{"formula": "AgCu6(11-20) slab", "sg": "R-3", "case": "10.2 Å thick film", "xc": "r²SCAN", "electron work function [eV]": 4.46}
{"formula": "RhPd5", "sg": "P4/mmm", "case": "(101) surface, 8.0 Å film", "xc": "AM05", "electron work function [eV]": 4.74}
{"formula": "Y8Al", "sg": "I4/mmm", "case": "(110) surface, 14.8 Å film", "xc": "rMS-RPBEl", "electron work function [eV]": 2.87}
{"formula": "Ir6Zn5Ge(010) slab", "sg": "Cmmm", "case": "12.7 Å thick film", "xc": "r²SCAN", "electron work function [eV]": 4.95}
{"formula": "Mg4Au3Ga(110) slab", "sg": "P4/mmm", "case": "6.9 Å thick film", "xc": "r²SCAN", "electron work function [eV]": 4.02}
{"formula": "SrPtAl2Si(100) slab", "sg": "I4mm", "case": "6.3 Å thick film", "xc": "GGA-PBEsol", "electron work function [eV]": 3.94}
{"formula": "Np2NSb(11-20) slab", "sg": "R-3m", "case": "10.0 Å thick film", "xc": "GGA-PBEsol", "electron work function [eV]": 3.05}
{"formula": "Nb11W(001) slab", "sg": "Immm", "case": "14.7 Å thick film", "xc": "vdW-DF3-opt1", "electron work function [eV]": 3.82}
{"formula": "Fe4CoAl2(0001) slab", "sg": "R-3m", "case": "17.3 Å thick film", "xc": "HSE", "remark": "doubtful", "electron work function [eV]": 3.96}
{"formula": "Y3CBi", "sg": "P4/mbm", "case": "(100) surface, 10.3 Å film", "xc": "GGA-PBEsol", "electron work function [eV]": 2.81}
{"formula": "AlB2-type TaB2(10-11) slab", "sg": "P6/mmm", "case": "8.3 Å thick film", "experimental value": "TaB2 (P6/mmm): work function = 4.09 eV (298 K)", "xc": "HSE", "electron work function [eV]": 4.31}
{"formula": "Ir2BiO6", "sg": "P-31m", "case": "(11-20) surface, 10.6 Å film", "xc": "r²SCAN", "remark": "not the ground state", "electron work function [eV]": 5.70}
{"formula": "W3GeSi5", "case": "(110) slab, thickness ≈ 9 Å, Pt substituted for the outermost Ge", "xc": "WC", "electron work function [eV]": 4.67}
{"formula": "CuGaGe(110) slab", "sg": "F-43m", "case": "4.1 Å thick film", "xc": "r²SCAN+SOC", "electron work function [eV]": 4.53}
{"formula": "Fe2PtPd(110) slab", "sg": "P4/mmm", "case": "5.7 Å thick film", "xc": "HSE", "remark": "doubtful: the run may have ended in a false, metastable or unconverged electronic or spin state", "electron work function [eV]": 4.60}
{"formula": "fcc RuH(110) slab", "case": "11.2 Å thick film", "xc": "vdW-DF3-opt2", "electron work function [eV]": 4.67}